Calculated properties

Within r²SCAN, Ti3Bi [Cmcm, #63] is found to have a calculated density of 7.83 g/cm3, an energy relative to competing phases of 30 meV atom⁻¹, a cohesion energy of 4.24 eV atom⁻¹ and an electronic density of states at the Fermi level N(E_F) of 0.92 per eV per atom.
When BeO (P63mc) is measured, the cohesive energy is 6.07 eV per atom. When BeO (alpha, hexagonal, P63mc) is measured, the density is 3 g/cm³. Within GGA-PBE, BeO [P63/mmc] (no spin) is found to have a calculated density of 2.17 g/cm3 and a cohesion energy of 6.06 eV atom⁻¹.
NO3Br [P212121, #19] was studied in r2SCAN+rVV10, where its ΔH_f equals -0.11 eV atom⁻¹.
Within r2SCAN+U, Ce2U5O13 [P1, #1] is found to have a maximum atomic magnetic moment μ_max of 1.69 μ_B, a spontaneous magnetization of 0.47 T and an energy by which FM order is favored over the best competing order of 1 meV per magnetic atom.
Within HSE06, RbLuF4 [P-3m1, #164] is found to have a ΔH_f of -3.76 eV atom⁻¹.
K5Co2Fe3O10 [I-42d, #122] was studied in r2SCAN+U, where its energy of the lowest non-altermagnetic order relative to the lowest altermagnetic order equals 27.5 meV per magnetic atom and its max. AM spin splitting equals 0.07 eV.
As measured, Li3N (P6/mmm) has a formation enthalpy of -165 kJ/mol (298 K). Within r²SCAN, beta-Li3N is found to have a ΔH_f of -0.44 eV atom⁻¹.
SiB4N5 [Imm2, #44] was studied in GGA-PBE, where its V/N equals 13.6 Å^3/atom.
RbAs3O4Cl2 [P1] was studied in r2SCANh, where its computed E_gap equals 4.70 eV.
Within GGA-PBE, MoCo2B4 [Immm, #71] is found to have a calculated density of 7.41 g/cm3, an energy relative to competing phases of 10 meV atom⁻¹, a cohesion energy of 6.32 eV atom⁻¹ and an electronic density of states at the Fermi level N(E_F) of 0.28 per eV per atom.
Within r²SCAN, Sc5Ta3N6 [R-3m, #166] is found to have a magnetic moment per atom of 0.00 Bohr magnetons per atom.
Within r²SCAN, Tl3VO4 [P63mc, #186] is found to have a magnetic moment per atom of 0.00 Bohr magnetons per atom.
Within the Bethe-Salpeter equation (on r2SCAN's bands), Ca3Sc2Si3O12 [Ia-3d, #230] is found to have a lowest singlet exciton binding energy from the Bethe–Salpeter equation of 0.808 eV, an energy spacing from the lowest singlet exciton (S_1) to the first nondark one of 131 meV and a singlet–triplet energy gap ΔE_ST of 124.5 meV.
Within r²SCAN, La2Al3I12Br3 [R3, #146] is found to have a calculated density of 2.65 g/cm3, an energy relative to competing phases of 20 meV atom⁻¹ and a cohesion energy of 3.16 eV atom⁻¹.
Within r²SCAN, Na2Mg2TeO6 [C2221, #20] is found to have a computed E_gap of 3.81 eV.
Nb2S2F [I4/mmm, #139] was studied in GGA-PBE, where its V/N equals 15.5 Å^3/atom.